First-principles data

crystal; symmetry; system; measured; theory; remark; result
orthorhombic tridymite (SiO2); C2221; (110) surface, 4.4 Å film; SiO2 (amorphous): ionisation energy 9.4 eV; PBE+D3(BJ); -; ionization potential (IP) 8.35 eV
Pt1 Se4 Sn1; P2/m; two-dimensional (2D) nanosheet, layer count 1; -; PET-OMAD-S (machine-learned potential); doubtful: it includes the strain energy of another functional's geometry; formation energy -0.37 eV/atom